- cubic TaV2Ru in #216: LDA density of electronic states g(E) within roughly 0.2 eV on either side of the Fermi level 0.644 states/eV per atom, average electron speed at the Fermi level 4.394 10⁵ m/s
- trigonal ordered TiSnS0.5Se3.5 in #156: r2SCAN+D3(BJ)+SOC calculated E_LUMO − E_HOMO 0.037 eV
- orthorhombic VAu6Cu in #47, Va_Au^{0} defect (site 2 of 4), 32-atom host supercell, chemical potentials taken from the elemental phases: r2SCAN energy of formation 0.47 eV
- L12 ZrRh3: r2SCAN+D3(BJ)+SOC density of electronic states g(E) within roughly 0.4 eV on either side of the Fermi level 0.851 states/eV per atom
- monoclinic FeIr6Ga5 in #12: r2SCAN density of electronic states g(E) within roughly 0.4 eV on either side of the Fermi level 0.466 states/eV per atom, spin polarization around the Fermi energy -19.54 %, largest atomic spin magnetic moment 3.395 μ_B
- HfTaAg in P4/nmm, (110) surface, 14.4 Å film: r2SCAN+D3(BJ) density of electronic states g(E) within roughly 0.2 eV on either side of the Fermi level 0.829 states/eV per atom
- cubic Mn4Co5Cu3Al4 in #215: MACE-MPA-0 (machine-learned potential) bulk modulus B 154 GPa
- tetragonal PbTe3(1 0 0) slab in #129, film thickness 8.9 Å: HSE06 (remark: doubtful: it includes the strain energy of another functional's geometry) surface formation energy 0.12 J m⁻²
- Y2TeSe in R3m, Br substituting for Se, 1 in 7: PBEsol energy of substitution 1.76 eV
- Cu2CdSiS4 in Pmn21, Rh substituting for Cu, 1 in 8: r2SCAN+rVV10 (remark: doubtful: it includes the strain energy of another functional's geometry) energy of substitution 1.62 eV
- ScNi2Al in Fm-3m, (110) surface, 6.3 Å film: r2SCAN surface formation energy 1.62 J m⁻²
- monoclinic Ba2PtPd in #11: MACE-MPA-0 (machine-learned potential) mean atomic volume 31.3 Å^3/atom
- orthorhombic CuAgSn8 in #21: PBEsol formation enthalpy -0.02 eV per atom
- cubic nickel disilicide in #225, Mg_Si defect, 1-in-32 replacement: r2SCAN+SOC (remark: doubtful) density of electronic states g(E) within roughly 0.4 eV on either side of the Fermi level 0.265 states/eV per atom
- cubic Y2PdGa in #225, Pd_Y^{0} defect, 32-atom host supercell, chemical potentials taken from the elemental phases: r2SCAN energy of formation 1.05 eV
- Sc2IrPt in P4/mmm, (110) surface, 9.1 Å film: WC electron work function 4.00 eV
- orthorhombic ordered In0.25Ga0.75P0.75As0.25 in #38, H_i^{0} defect, 32-atom host supercell, chemical potentials taken from the elemental phases: r2SCAN+D4 energy of formation 1.98 eV
- tetragonal Ba3TaSn2O9 in #123, v_Ba^{0} defect (site 1 of 2), supercell size: 30 atoms: r2SCAN mean outward relaxation of the nearest neighbours around the defect 0.064 Å, maximum host-atom displacement Δr_max 0.149 Å
- tetragonal GaMoO4F(0 0 1) slab in #129, film thickness 8.0 Å: HSE06 calculated lowest direct band-gap energy E_dir 4.728 eV
- rhombohedral Sr2P in #166: vdW-DF3-opt1 density of electronic states g(E) within roughly 0.2 eV on either side of the Fermi level 0.525 states/eV per atom, average electron speed at the Fermi level 3.393 10⁵ m/s
- tetragonal BaMg6Sn2 in #123, Ag_Mg defect (14-fold site), 1-in-24 replacement: PBEsol density of electronic states g(E) within roughly 0.4 eV on either side of the Fermi level 0.355 states/eV per atom
- PbSnS2 in Pmmn, (010) surface, 11.7 Å film: r2SCAN (remark: doubtful: it includes the strain energy of another functional's geometry) surface formation energy 0.04 J m⁻²
- Sc2IrNi2Pt in C2/m: PET-OMat-S (machine-learned potential) (remark: doubtful: the cell and its end members may not have kept one structure) enthalpy of mixing ΔH_mix from the R-3m end members Sc2IrNi3 and Sc2IrPt3 -47.83 meV/atom
- orthorhombic TlPS3 in #71: HISS calculated E_g 3.32 eV